Simulation summary

When an O atom (bonded to 1 In, 2 Ga and 1 Zn; 3.41 Å from the defect) at interstitial H (charge +1; as a hydroxyl; nearest metals Zn at 2.5 Å, Ga at 2.5 Å, In at 2.6 Å, In at 2.8 Å and In at 2.9 Å) in non-crystalline In–Ga–Zn oxide with [In]:[Ga]:[Zn] = 3:1:2 is calculated with HSE06 on r2SCAN geometries (remark: such values missed their lab check; a learned potential made the glass; the sign means little, as η is near 1), the C_Q (e²qQ/h) of ¹⁷O is -2.87 MHz.
We ran ωB97M-V//ωB97X-D3(BJ) (ωB97X-V for some structures) on the gas-phase oxidative addition Mo(CO)5 + Si2H6 → Mo(SiH3)2(CO)5 (remark: this method missed its lab check on activation energies) and found that its activation enthalpy ΔH‡ at 298 K for the singlet pathway from isolated reactants is -15.6 kJ/mol.
We ran r2SCAN+rVV10 on the reaction Si-CH3 + HF → Si-F + CH4 of one molecule with one Si-CH3 bond in porous OSG (SiCOH) with CH3/Si = 2/3 (Si27C18O45H54 cell) (at one 1.84 Å bond picked for a low transition state, with the attacked Si bonded to O at 1.62, O at 1.62, O at 1.63 and C at 1.84 Å, and the leaving C to H at 1.09, H at 1.09, H at 1.10 and Si at 1.84 Å at angles of 110°, 111° and 111° to the bond, at the transition state) (remark: the glass is a bond-switching model) and found that its imaginary frequency (rest of the glass fixed) is 572 cm-1, its Si–C distance (attacked atom to leaving atom) is 2.10 angstrom, its Si–F distance (attacked atom to the molecule's F) is 2.04 angstrom, its F(molecule)–H(transferred) distance is 1.28 angstrom and its distance between the leaving C and the transferred H is 1.26 angstrom.
We ran DFT-PBEsol on the He_i defect in fcc Ir (in the lowest-energy configuration along its migration path) (remark: this method missed its lab check) and found that its algebraically smallest eigenvalue of P_ij, the elastic dipole tensor (positive if the crystal expands) is 11.6 eV, its median of the three elastic dipole tensor eigenvalues (positive when the crystal tends to expand) is 16.2 eV and its largest eigenvalue of the defect force-dipole tensor (positive when the defect expands the lattice) is 22.8 eV.
When an isolated neutral Se–Ag atom pair (lowest potential curve found, separated-atom asymptote set to zero) is calculated with scalar-relativistic PBE0 (remark: not checked against measurements), the potential energy of interaction with the atoms 0.3 Å apart is 9742.8 eV, the potential energy of interaction with the atoms 0.35 Å apart is 6544.2 eV, the potential energy of interaction with the atoms 0.4 Å apart is 4621.6 eV, the potential energy of interaction with the atoms 0.45 Å apart is 3286.2 eV, the potential energy of interaction with the atoms 0.5 Å apart is 2339.4 eV and the potential energy of interaction with the atoms 0.6 Å apart is 1281.6 eV.
When ferroelectric orthorhombic (Pca2_1) HfO2(111) sandwiched between short-circuited Ir(111) electrodes (single-domain slab with 6 cation planes, fcc iridium strained to fit it, atomically abrupt interfaces, polarization measured from the cubic fluorite structure) is calculated with r2SCAN+rVV10 (remark: the same calculation in HSE06 missed its lab check), the electron barrier height for polarization directed away from the interface is 2.45 eV, the electron SBH at the interface on the head side of the polarization vector is 2.59 eV, the hole barrier height for polarization directed away from the interface is 2.48 eV and the Schottky barrier for holes Φ_Bp (P toward the contact) is 2.35 eV.
When the reaction AlBr* + H* → Al* + HBr* on Al/Sc-terminated Al3Sc(111) is calculated with rev-vdW-DF2 (remark: this method missed its lab check; only an estimate, as no saddle converged; the top lies below the separated reactants or products), the energy barrier measured from the isolated adsorbed reactants is 1.66 eV.
We ran HSE06 ΔSCF on r2SCAN+rVV10 geometries on a C atom (in a molecule with no bond to the surface; bonded to 3 H and C; one of 2 alike) of intact adsorbed SiMe3(NEt2) on α-cristobalite SiO2(101) with 4.9 Q³ silanols/nm² (adsorbate coverage of 0.61 per nm²) (remark: not checked against measurements) and found that its core-level C 1s binding-energy shift (relative to C bonded to 3 H and C in gaseous SiMe3(NEt2)) is -0.01 eV.
When the aqueous conversion of [Cu(CHN4)(H2O)4]⁺ (square pyramidal, doublet, ligand bound by 1 ring N) to [Cu(CHN4)(H2O)3]⁺ (square planar, doublet, ligand bound by 1 ring N) (balanced by liquid water; ligand, in any protonation state: tetrazolate) is calculated with ωB97M-V/SMD//B3LYP-D4 with no outer waters (remark: not checked against measurements), the standard-state Gibbs free energy change (25 °C) is 14.3 kJ/mol.
We ran DFT-r2SCAN on O at the coincidence interface of Cu(111) with O-terminated α-Al2O3(0001) (most stable interstitial site, one solute atom per 0.72 nm², matched at 13:4 surface cells, rotated by 13.9°, Al2O3 strained by -4.2% and -4.2%) (remark: not checked against measurements; an idealized interface, with no sites tried inside the Al2O3; the host has moments that may be an artifact) and found that its E_seg vs. interstitial solute in bulk Cu (E_seg < 0: segregation favored) is -1.32 eV.
When cyclo[C(CH2CH3)CH2CH2CH2CH] adsorbed on Ru(0001) is calculated with rev-vdW-DF2, the ΔE_ZPE upon adsorption is -0.09 eV, the sum of net atomic Bader charges over the adsorbate is -0.23 e, the work function change upon adsorption at one adsorbate per 1.02 nm² is -1.25 eV and the highest unscaled harmonic adsorbate frequency ω_max is 3017 cm-1.
We ran rev-vdW-DF2 with HSE06 band edges on the Si_i defect in zinc-blende InAs (chemical potentials referenced to the elemental phases) (remark: a lower state may be missing; not checked against measurements) and found that its formation energy with the Fermi level at midgap is 1.89 eV and its defect charge state q (E_F at midgap) is 2 e.
We ran ωB97M-V without VV10//ωB97X-D3(BJ) on gaseous GeMe3(tBu) (name: (tert-butyl)trimethylgermane) and found that its dipole moment is 0.03 D.
We ran LDA on r2SCAN+rVV10 geometries on H-for-O substitution at the (010)-plane 180° ferroelectric domain wall in o-phase (Pca2_1) HfO2 (tetragonal order reversed and polar layers in registry across the DW (local Pbca structure), defect charge +1, site (0.25, 0.25, 0.25) of the nonpolar reference cell, O site coordination 4, 1 defect/53 Å² of DW, DW propagation by O displacement across the cation plane) (remark: not checked against measurements; uncorrected for its images' field, which can attract the wall) and found that its activation energy for the domain wall to step through the defect (easier direction) is 0.993 eV, its harder-direction activation barrier for a domain-wall step across the defect is 1.005 eV, its overall DW propagation barrier across the defect site (easier direction) is 1.024 eV and its highest overall energy barrier for domain-wall motion past the defect in the harder direction is 1.024 eV.
When a Ga atom (neighbours O at 1.92, 1.97, 1.97, 1.99 and 2.05 Å; H at 1.72 Å; nearest metal Ga at 2.69 Å; 1.72 Å from the defect) at interstitial H (charge -1; as H on metal; nearest metals Ga at 1.7 Å, Ga at 1.8 Å, Ga at 2.6 Å, Ga at 3.2 Å and Ga at 3.4 Å) in amorphous Ga2O3 is calculated with LAK on r2SCAN geometries (remark: such values missed their lab check; a learned potential made the glass; usually not the lowest form at this charge), the NQCC C_Q for Ga-71 is 6.8 MHz and the asymmetry η_Q of the quadrupole coupling tensor is 0.70.
When 1T-HfSe2 monolayer, free-standing, with one top-side Se point vacancy and one Cr atom (relaxed adsorption geometry, approach from above, periodic sheet of 47 atoms) is calculated with HSE06+rVV10 on r2SCAN+rVV10 geometries, the HOMO energy relative to the vacuum level on the atom's side is -4.86 eV and the lowest unoccupied molecular orbital (LUMO) energy with respect to the vacuum on the atom's side of the sheet is -4.60 eV.
When H_i–V_Ga in wurtzite GaN (space group P63mc, #186) (charge -1, C1 but nearly Cs symmetry, local vibrational mode: the 4th highest of 4, mostly of atoms other than the defect's H, in a phonon gap) is calculated with DFT-r2SCAN (remark: its lab check passed, but had no case like this), the H→D isotope shift of the defect's harmonic vibrational frequency is -11.1 cm-1, the ν(H)/ν(D) (harmonic, H → D at the defect) is 1.024 and the isotopic shift in harmonic frequency on replacing ¹⁴N with ¹⁵N at a site 1.03 Å from the defect's H is -11.0 cm-1.
We ran ωB97M-V//ωB97X-D3(BJ) on the gas-phase dissociation AlH2(NEt2)⁺ → AlH(NEt2) + H⁺ (remark: not checked against measurements) and found that its dissociation energy (T = 0 K) is 9.27 eV.
We ran transition-state theory with Eckart tunneling on ωB97M-V//ωB97X-D3(BJ) on the gas-phase ligand exchange Rh(hfac)(CO)2 + AlH3 → RhH(CO)2 + AlH2(hfac) (hfac: hexafluoroacetylacetonate) (remark: not checked against measurements; in ωB97M-V at 300 °C it's limited by collisions, so only an upper bound; overstated, as the saddle lies below the reactants; the pair may be trapped as a complex) and found that its log10 of the high-pressure-limit rate constant (cm³ molecule⁻¹ s⁻¹) at 100 °C is -9.4, its log10 of the high-pressure-limit rate constant (cm³ molecule⁻¹ s⁻¹) at 200 °C is -9.3, its log10 of the high-pressure-limit rate constant (cm³ molecule⁻¹ s⁻¹) at 300 °C is -9.3 and its log10 of the high-pressure-limit rate constant (cm³ molecule⁻¹ s⁻¹) at 400 °C is -9.2.
When the AlH3I* + TaI4* → TaHI4* + AlH2I* step on the (110) surface of Al3Ta with Al termination is calculated with harmonic transition-state theory on r2SCAN+rVV10//rev-vdW-DF2 (remark: the same calculation in rev-vdW-DF2 missed its lab check on barriers), the log10 of the forward rate coefficient in s⁻¹ per surface site at 200 °C, for unit coverages of the reactants is 3.4, the log10 of the forward rate coefficient in s⁻¹ per surface site at 300 °C, for unit coverages of the reactants is 5.1, the log10 of the forward rate coefficient in s⁻¹ per surface site at 400 °C, for unit coverages of the reactants is 6.3 and the log10 of the backward rate constant in site⁻¹ s⁻¹ at 300 °C and unit coverages is 4.9.
We ran rev-vdW-DF2 on an adatom of H on free-standing monolayer 2H-WTe2 and found that its lowest-energy charge state for a mid-gap Fermi level is 1 e.
When an isolated Mo adatom on W(110) with 25% Bi in the top layer is calculated with RPBE (remark: the same calculation in r2SCAN+rVV10 missed its lab check on metal adatoms; the adatom is metastable, as it's lower once it enters or rearranges the surface; the added element's arrangement is assumed), the energy of adsorption from the free atom (negative for stable adsorption) is -3.942 eV.
We ran r2SCAN + Landauer transport on the fcc Cu(111) / D022 Al3Hf(112) junction (stacking from bottom to top, 15:3 coincidence cell, strain ≤ 3%, close-packed rows rotated by 11° from one crystal to the next) (remark: this method missed its lab check on sharp joins of pure metals; an idealized interface) and found that its RA product is 1.37 fΩ m², its electron reflection coefficient R (mean), bottom Cu side incidence is 68.5 %, its average electron reflection probability on incidence from the upper Al3Hf is 27.8 % and its Landauer conductance per unit area is 0.3508 ×10¹⁵ S/m².
We ran DFT (LDA) on m-phase Hf0.5Zr0.5O2 (P21/c) containing scandium at 6.25% and tantalum at 6.25% of all cations (fully relaxed, single Hf14Zr14Sc2Ta2O64 SQS) (remark: not checked against measurements) and found that its average ion-clamped dielectric constant ε_∞ is 5.20.
We ran optB88-vdW//rev-vdW-DF2 on the reaction RhCp(CO)* → Rh(Cp)* + CO* on Rh(211) (remark: this method puts whole depositions too far uphill) and found that its ΔE of reaction with adsorbates at infinite separation is -0.15 eV.
We ran DFT (LDA) on rutile-phase TiO2 containing 1 Sr in place of Ti and 2 F in place of O per 16 formula units (lowest-energy configuration found, relaxed to zero stress, space group P1, parent rutile axes with a ≤ b) (remark: not checked against measurements; the rutile cell can't hold a distortion that may lower it) and found that its unit-cell edge length a is 4.586 angstrom, its b lattice parameter is 4.595 angstrom, its c lattice parameter is 2.975 angstrom, its unit-cell volume per formula unit (V/Z) is 31.34 Å³ and its maximum lattice angle deviation from 90° is 0.6 °.
When cyclo[C(CC)CCH(O)CHCHCH]_ad + O_ad → cyclo[C(CC)CCH(O)CCHCH]_ad + OH_ad on the (111) surface of Mo is calculated with optB88-vdW//rev-vdW-DF2 (remark: not checked against measurements), the ΔE of reaction with adsorbates at infinite separation is 1.07 eV.
We ran r2SCAN (VASP) on Cd substituting for In at an intrinsic stacking fault (ISF) on (111) in InSb (space group F-43m, #216) (q = -1) and found that its Q_Bader(Cd), site nearest the fault plane is 0.3 e, its minimum Cd–Sb separation for the site nearest the fault plane is 2.814 angstrom, its distance of the Cd atom from its nominal position when occupying the site nearest the fault plane is 0.01 angstrom, its Bader charge on Cd in the bulk-like region far from the fault is 0.3 e, its smallest cadmium–antimony separation well away from the fault is 2.808 angstrom and its off-site shift Δr(Cd) at a site remote from the fault is 0.01 angstrom.
We ran ωB97M-V/C-PCM//B3LYP-D4 on the cleavage of the Ga–N bond by aqueous Cl⁻ in the Ga(OH)2(H2O)-NHGa(OH)2(H2O) cluster model of GaN (extra explicit waters: 3, etchant: 1 M, path: new group binds to the metal first) (remark: this method missed its lab check; the metal has fewer neighbors than in many solids, so may react far more easily than its film; the metal may hold too few waters; ωB97M-V's barriers on metals are below measured ones; forms with a further bridge, which can be much lower, were left out) and found that its overall free-energy barrier ΔG‡ (25 °C, largest climb from the reactants or any earlier minimum) is 46.1 kJ/mol and its decadic logarithm of the Eyring–Polanyi rate per bond in s⁻¹ at 25 °C with etchant at 1 mol dm⁻³ is 4.7.
We ran DFT-r2SCAN on an O atom (bonded to 3 In and 1 Ga; 2.76 Å from the defect) at interstitial H (charge +1; as a hydroxyl; nearest metals In at 2.5 Å, In at 2.6 Å, Ga at 2.6 Å, In at 2.6 Å and In at 2.7 Å) in amorphous In-Ga oxide (In:Ga = 2:1) (remark: not checked against measurements; a learned potential made the glass; without the cell's charged background, about 0.2 eV higher per unit of positive charge; with the core hole its sign may differ) and found that its O 1s BE shift (initial state only) vs. mean O BE of the defect-free film is 0.22 eV and its initial-state ΔBE(O 1s) vs. the same atom without the defect is 0.10 eV.
We ran RPBE//rev-vdW-DF2 on the NH adlayer on the Mo/Si-terminated (110) surface of tetragonal MoSi2 (supercell area of 1.25 nm²) (remark: not checked against measurements; the surface itself rearranges) and found that its mean energy of formation per adsorbate from NH3(g) and H2(g) at 11.2 per nm² is 0.45 eV.
When tetragonal (P42/nmc) ZrO2 with Y on 12.5% of the cation sites and compensating vacancies on 3.12% of the O sites, with the dopants filling adjacent cation planes in turn, normal to the polar phase's a axis (relaxed lattice, Zr28Y4O62 simulation cell) is calculated with r2SCAN+rVV10 (remark: the tetragonal cell is distorted, and is tetragonal only on average), the mass per unit volume is 5.957 g/cc and the effective IR-active phonon frequency is 229 cm-1.